Relaxed structures from a DFT study of Al(CH3)3 adsorbed on Al/Co-terminated CoAl(110) precovered with 6.6 CH3 per nm²

They can include metastable forms and reference structures, such as a clean host or a free molecule. Learned potentials proposed many of the starting structures, and made any amorphous part.

A slab (Al33C9Co32H27), relaxed in rev-vdW-DF2 with the first 32 atoms held:
101
Lattice="9.8332 0 0 -3.2777 9.2708 0 0 0 25" pbc="T T F"
Al 0 0 6
Co 2.458 0 6
Al 4.917 0 6
Co 7.375 0 6
Co -0.819 2.318 6
Al 1.639 2.318 6
Co 4.097 2.318 6
Al 6.555 2.318 6
Al -1.639 4.635 6
Co 0.819 4.635 6
Al 3.278 4.635 6
Co 5.736 4.635 6
Co -2.458 6.953 6
Al 0 6.953 6
Co 2.458 6.953 6
Al 4.917 6.953 6
Co 0.819 1.159 8.007
Al 3.278 1.159 8.007
Co 5.736 1.159 8.007
Al 8.194 1.159 8.007
Al 0 3.477 8.007
Co 2.458 3.477 8.007
Al 4.917 3.477 8.007
Co 7.375 3.477 8.007
Co -0.819 5.794 8.007
Al 1.639 5.794 8.007
Co 4.097 5.794 8.007
Al 6.555 5.794 8.007
Al -1.639 8.112 8.007
Co 0.819 8.112 8.007
Al 3.278 8.112 8.007
Co 5.736 8.112 8.007
Co 2.479 0.004 10.002
Al 4.935 0.01 10.049
Co 7.395 0.005 9.997
Al 1.638 2.317 9.988
Co 4.097 2.312 9.998
Al 6.554 2.316 9.984
Co 9.016 2.306 9.989
Co 0.798 4.64 9.986
Al 3.252 4.638 10.031
Co 5.718 4.634 9.986
Al 8.167 4.638 10.027
Co 2.45 6.963 10.009
Co 7.367 6.963 10.005
Al 0.02 0.008 10.051
Al -0.01 6.96 10.07
Al 4.905 6.958 10.059
Co 7.241 3.439 11.947
Co 0.867 1.283 11.992
Co 5.78 1.288 11.986
Co 2.313 3.45 11.961
Al -0.113 3.538 12.007
Al 4.804 3.551 12.037
Al 1.574 5.792 12.036
Co 4.006 5.782 12.035
Al 6.482 5.79 12.025
Al 3.297 8.148 12.047
Al 8.251 1.149 12.06
Al 3.33 1.155 12.06
Co -0.934 5.771 12.057
Al -1.625 8.139 12.054
Co 5.762 8.14 12.08
Co 0.861 8.154 12.088
C 2.082 2.041 13.621
C 6.993 2.033 13.607
H 2.134 3.131 13.908
H 7.044 3.117 13.904
C 4.567 5.086 13.914
H 1.098 1.681 14.016
H 6.006 1.669 13.994
C -0.661 5.175 14.014
C 0.655 8.416 14.099
C 5.488 8.361 14.09
H 2.849 1.54 14.243
H 7.754 1.532 14.237
H 4.527 4.03 14.264
H -0.201 4.202 14.283
H 5.508 5.482 14.337
H 3.738 5.578 14.449
H -0.04 5.979 14.441
H 4.385 0.061 14.512
H -1.671 5.188 14.454
H 6.03 7.505 14.524
H 1.223 7.578 14.532
H -0.372 8.347 14.499
H 4.455 8.303 14.479
H 5.947 9.265 14.521
H 2.061 4.613 16.069
H -0.455 2.452 16.218
H 1.824 6.338 16.447
H 7.712 3.036 16.467
H -1.368 7.455 16.567
Al -0.436 5.027 16.66
C 1.519 5.316 16.726
H 7.121 6.295 16.688
C -1.076 3.161 16.795
C -1.686 6.508 17.033
H 1.904 5.141 17.745
H 8.799 2.819 17.844
H -1.756 6.7 18.117

A slab (Al33C9Co32H27), relaxed in rev-vdW-DF2 with the first 32 atoms held:
101
Lattice="9.8332 0 0 -3.2777 9.2708 0 0 0 25" pbc="T T F"
Al 0 0 6
Co 2.458 0 6
Al 4.917 0 6
Co 7.375 0 6
Co -0.819 2.318 6
Al 1.639 2.318 6
Co 4.097 2.318 6
Al 6.555 2.318 6
Al -1.639 4.635 6
Co 0.819 4.635 6
Al 3.278 4.635 6
Co 5.736 4.635 6
Co -2.458 6.953 6
Al 0 6.953 6
Co 2.458 6.953 6
Al 4.917 6.953 6
Co 0.819 1.159 8.007
Al 3.278 1.159 8.007
Co 5.736 1.159 8.007
Al 8.194 1.159 8.007
Al 0 3.477 8.007
Co 2.458 3.477 8.007
Al 4.917 3.477 8.007
Co 7.375 3.477 8.007
Co -0.819 5.794 8.007
Al 1.639 5.794 8.007
Co 4.097 5.794 8.007
Al 6.555 5.794 8.007
Al -1.639 8.112 8.007
Co 0.819 8.112 8.007
Al 3.278 8.112 8.007
Co 5.736 8.112 8.007
Co 2.443 0.014 10.009
Al 4.906 0.005 10.003
Co 4.085 2.332 10.004
Al 6.54 2.3 10.026
Co 8.991 2.319 10
Al -1.632 4.624 10.046
Co 0.819 4.65 9.998
Al 3.287 4.647 10.033
Co 5.743 4.628 9.986
Co -2.434 6.936 9.995
Al 4.934 6.944 9.984
Co 2.463 6.951 9.998
Co 4.107 9.262 9.993
Al 6.554 9.261 10.04
Al 1.626 2.329 10.059
Al 0.011 6.965 10.051
Co 0.774 1.115 12.049
Co 5.669 1.087 11.991
Al 3.206 1.232 12.046
Co 7.319 3.372 12.005
Al -0.007 3.464 12.014
Al 6.623 5.739 12.008
Co 4.17 5.874 11.963
Co 5.696 8.023 11.979
Al -1.634 8.103 12.047
Al 3.273 8.119 12.001
Co 0.835 8.21 12.012
Al 8.213 1.117 12.07
Al 4.947 3.482 12.067
Co 2.525 3.567 12.052
Co -0.77 5.801 12.066
Al 1.667 5.792 12.073
C 5.382 6.608 13.608
C 2.078 8.968 13.637
C -0.045 1.465 13.924
C 6.572 3.374 13.937
H 5.487 7.693 13.91
H 1.083 8.522 13.934
C 2.317 4.215 13.99
H 4.397 6.283 14.02
H 5.337 0.726 14.065
C -0.73 5.817 14.106
H 6.138 6.073 14.217
H 2.831 8.41 14.232
H 8.835 1.021 14.289
H -0.07 2.499 14.316
H 5.541 3.632 14.275
H 1.911 5.195 14.315
H 6.776 2.405 14.415
H 7.214 4.125 14.424
H 0.072 6.508 14.425
H 0.74 0.923 14.473
H 1.676 3.464 14.48
H 3.308 4.17 14.466
H -0.544 4.82 14.533
H -1.697 6.186 14.485
H -0.821 8.957 15.477
H -2.421 8.31 15.925
H 1.968 7.224 16.206
C -1.37 8.393 16.253
Al -0.551 6.625 16.609
H 1.823 5.543 16.777
H 7.132 5.184 16.932
C 1.407 6.557 16.884
H -1.25 4.169 17.107
H -1.372 9.027 17.156
C -1.67 5.166 17.323
H 1.647 6.89 17.909
H -1.749 5.241 18.421

A slab (Al33C9Co32H27), relaxed in rev-vdW-DF2 with the first 32 atoms held:
101
Lattice="9.8332 0 0 -3.2777 9.2708 0 0 0 25" pbc="T T F"
Al 0 0 6
Co 2.458 0 6
Al 4.917 0 6
Co 7.375 0 6
Co -0.819 2.318 6
Al 1.639 2.318 6
Co 4.097 2.318 6
Al 6.555 2.318 6
Al -1.639 4.635 6
Co 0.819 4.635 6
Al 3.278 4.635 6
Co 5.736 4.635 6
Co -2.458 6.953 6
Al 0 6.953 6
Co 2.458 6.953 6
Al 4.917 6.953 6
Co 0.819 1.159 8.007
Al 3.278 1.159 8.007
Co 5.736 1.159 8.007
Al 8.194 1.159 8.007
Al 0 3.477 8.007
Co 2.458 3.477 8.007
Al 4.917 3.477 8.007
Co 7.375 3.477 8.007
Co -0.819 5.794 8.007
Al 1.639 5.794 8.007
Co 4.097 5.794 8.007
Al 6.555 5.794 8.007
Al -1.639 8.112 8.007
Co 0.819 8.112 8.007
Al 3.278 8.112 8.007
Co 5.736 8.112 8.007
Al 4.918 0.011 10.01
Co -0.8 2.305 10.026
Co 4.088 2.332 9.98
Al 6.579 2.318 10.035
Al -1.622 4.63 10.032
Co 0.822 4.639 9.988
Al 3.297 4.648 9.986
Co 5.747 4.625 9.98
Co 2.47 6.949 9.972
Al 4.907 6.932 9.993
Al -0.005 6.961 10.011
Co 7.364 6.957 10.014
Co 4.091 9.267 10.008
Al 1.637 2.309 10.058
Al -3.277 9.268 10.078
Co -0.826 9.253 10.053
Al 8.18 1.121 12.043
Al 3.293 1.204 11.994
Co 5.729 1.182 11.987
Al 5.002 3.429 11.991
Al 0.054 3.511 12.019
Co 2.558 3.569 11.967
Al 6.569 5.716 11.973
Co -0.745 5.824 11.976
Al 1.653 5.829 11.957
Co 5.611 8.007 11.99
Co 0.872 8.146 11.987
Al 3.21 8.118 12.01
Co 7.459 3.488 12.087
Co 4.112 5.742 12.113
Al -1.683 8.078 12.091
Co 0.805 1.176 12.265
C 5.208 6.777 13.644
H 2.585 3.679 13.688
C 3.075 4.744 13.658
H 5.644 7.863 13.704
C 4.967 1.811 13.812
H -0.664 5.884 13.835
C -1.171 6.891 13.796
C 1.762 7.979 13.865
C 7.154 3.903 14.062
H 2.476 0.306 14.198
C 1.434 0.648 14.24
H 4.014 1.414 14.209
H 4.969 2.85 14.185
H 2.351 5.338 14.246
H 5.953 6.196 14.221
H 2.8 8.204 14.197
H 4.353 6.851 14.333
H 1.53 7.011 14.336
H 5.773 1.31 14.37
Al -0.253 2.018 14.385
H 6.204 4.362 14.385
H 3.922 4.599 14.351
H -2.106 6.782 14.362
H -0.503 7.528 14.381
H 1.175 8.747 14.386
H 7.946 4.506 14.515
H 7.155 2.92 14.553
H -2.391 9.072 14.677
H 7.69 0.195 14.921
H 0.347 4.569 14.973
H 1.544 1.406 15.057
C 8.344 0.883 15.476
C 0.348 3.59 15.473
H 1.367 3.443 15.87
H 8.96 0.261 16.15
H 7.706 1.507 16.121
H -0.33 3.67 16.339

A slab (Al33C9Co32H27), relaxed in rev-vdW-DF2 with the first 32 atoms held:
101
Lattice="9.8332 0 0 -3.2777 9.2708 0 0 0 25" pbc="T T F"
Al 0 0 6
Co 2.458 0 6
Al 4.917 0 6
Co 7.375 0 6
Co -0.819 2.318 6
Al 1.639 2.318 6
Co 4.097 2.318 6
Al 6.555 2.318 6
Al -1.639 4.635 6
Co 0.819 4.635 6
Al 3.278 4.635 6
Co 5.736 4.635 6
Co -2.458 6.953 6
Al 0 6.953 6
Co 2.458 6.953 6
Al 4.917 6.953 6
Co 0.819 1.159 8.007
Al 3.278 1.159 8.007
Co 5.736 1.159 8.007
Al 8.194 1.159 8.007
Al 0 3.477 8.007
Co 2.458 3.477 8.007
Al 4.917 3.477 8.007
Co 7.375 3.477 8.007
Co -0.819 5.794 8.007
Al 1.639 5.794 8.007
Co 4.097 5.794 8.007
Al 6.555 5.794 8.007
Al -1.639 8.112 8.007
Co 0.819 8.112 8.007
Al 3.278 8.112 8.007
Co 5.736 8.112 8.007
Co 2.437 0.016 9.993
Al 4.912 0.008 9.959
Al 9.826 0.009 10.048
Co 4.09 2.329 9.979
Al 6.549 2.319 10.025
Co 9.003 2.32 10.029
Co 0.83 4.641 10.026
Co 5.722 4.647 10.016
Co 2.464 6.95 9.992
Al 4.909 6.936 10
Co 7.371 6.948 9.993
Al 0.006 6.968 10.02
Co 4.108 9.254 9.973
Al 1.607 2.32 10.062
Al -1.631 4.631 10.067
Al 3.277 4.647 10.059
Co 5.639 1.123 11.918
Co 0.834 8.261 11.933
Al 8.114 1.111 12.006
Al 3.2 1.228 11.981
Co 2.461 3.455 12.032
Al 4.917 3.464 12.023
Al 6.619 5.733 11.998
Co -0.755 5.901 12.045
Al 1.649 5.853 12.041
Al -1.636 8.123 11.982
Al 3.246 8.14 11.977
Co 5.653 8.058 11.96
Co 7.329 3.399 12.096
Al -0.028 3.531 12.059
Co 4.089 5.852 12.132
Co 0.682 1.142 12.236
C 5.625 6.713 13.598
C 2.033 9.043 13.569
H 5.774 7.855 13.689
H 5.408 0.872 13.812
C 3.209 2.736 13.837
C 2.837 5.82 13.909
C 6.65 3.614 14.022
C -0.831 6.399 14.022
H 1.068 8.718 14.02
H 1.783 5.537 14.126
H 6.544 6.299 14.068
H -1.069 9.241 14.142
C 1.207 0.431 14.184
H 3.33 1.682 14.153
H 2.823 8.573 14.184
H 4.113 3.209 14.259
H 5.77 4.231 14.282
H 4.855 6.514 14.344
Al -0.433 1.882 14.376
H 2.349 3.11 14.411
H 3.406 5.049 14.436
H 0.131 6.735 14.437
H 2.963 6.772 14.443
H -1.567 7.127 14.403
H 6.483 2.638 14.493
H 7.487 4.102 14.545
H -1.079 5.443 14.503
H -2.713 8.924 14.622
H 1.406 1.165 15.005
H 4.673 9.015 15.094
H 0.691 4.22 15.194
C 8.194 0.741 15.488
C 0.141 3.358 15.593
H 7.251 1.236 15.761
H -0.754 3.75 16.104
H 8.746 0.585 16.434
H 0.767 2.908 16.385

A slab (Al33C9Co32H27), relaxed in rev-vdW-DF2 with the first 32 atoms held:
101
Lattice="9.8332 0 0 -3.2777 9.2708 0 0 0 25" pbc="T T F"
Al 0 0 6
Co 2.458 0 6
Al 4.917 0 6
Co 7.375 0 6
Co -0.819 2.318 6
Al 1.639 2.318 6
Co 4.097 2.318 6
Al 6.555 2.318 6
Al -1.639 4.635 6
Co 0.819 4.635 6
Al 3.278 4.635 6
Co 5.736 4.635 6
Co -2.458 6.953 6
Al 0 6.953 6
Co 2.458 6.953 6
Al 4.917 6.953 6
Co 0.819 1.159 8.007
Al 3.278 1.159 8.007
Co 5.736 1.159 8.007
Al 8.194 1.159 8.007
Al 0 3.477 8.007
Co 2.458 3.477 8.007
Al 4.917 3.477 8.007
Co 7.375 3.477 8.007
Co -0.819 5.794 8.007
Al 1.639 5.794 8.007
Co 4.097 5.794 8.007
Al 6.555 5.794 8.007
Al -1.639 8.112 8.007
Co 0.819 8.112 8.007
Al 3.278 8.112 8.007
Co 5.736 8.112 8.007
Al 4.908 0.004 10.01
Co -0.799 2.303 10.027
Co 4.088 2.328 10.01
Al 6.57 2.304 10.03
Al -1.63 4.613 10.034
Co 0.821 4.642 10.007
Co 5.75 4.631 9.976
Al 3.294 4.652 9.994
Al -0.011 6.949 10.007
Co 2.466 6.942 9.969
Al 4.91 6.931 9.989
Co 7.356 6.957 9.983
Co 4.097 9.267 9.989
Al 0.008 0.003 10.063
Co 2.471 0.013 10.054
Al 1.643 2.319 10.082
Co 5.735 1.085 11.973
Al 8.183 1.097 12.022
Al 0.032 3.504 12.045
Al 5 3.482 11.958
Co 2.528 3.636 11.997
Al 6.627 5.728 11.989
Co -0.839 5.795 11.982
Al 1.608 5.86 12.008
Co 5.667 7.982 11.98
Al -1.676 8.08 12
Co 0.804 8.057 11.977
Al 3.24 8.091 11.951
Al 3.305 1.215 12.099
Co 7.395 3.398 12.086
Co 4.145 5.79 12.137
Co 0.806 1.169 12.271
H 2.662 3.655 13.71
C 3.476 4.498 13.675
C 4.796 7.039 13.683
H 5.589 7.903 13.701
C 4.615 1.195 13.803
C -1.669 6.329 13.807
H 5.721 0.996 13.851
C 1.264 7.34 13.87
C 6.92 3.55 14.064
C 1.521 0.771 14.248
H 7.202 5.952 14.194
H 1.36 6.289 14.218
H -1.636 7.362 14.201
H -1.092 9.169 14.209
H 4.297 4.046 14.263
H 3.974 7.474 14.28
H 2.114 7.866 14.333
H 4.191 0.38 14.396
Al -0.345 1.881 14.39
H 4.448 2.131 14.353
H 6.13 4.252 14.387
H 3.044 5.242 14.363
H -0.903 5.763 14.358
H 5.267 6.313 14.369
H 0.353 7.678 14.384
H 6.664 2.59 14.52
H 7.831 3.925 14.548
H 2.143 1.573 14.671
H 0.662 4.307 14.907
H 7.303 0.428 14.956
H 0.852 0.426 15.078
C 8.215 0.768 15.466
C 0.297 3.437 15.473
H 5.429 9.133 15.86
H 1.135 3.098 16.107
H -0.496 3.787 16.153
H 7.896 1.369 16.334
